First-principles data

monoclinic InGaPBi (Cc)
functional: r²SCAN
mean distance from the In site to its 2 nearest neighbours: 2.586 Å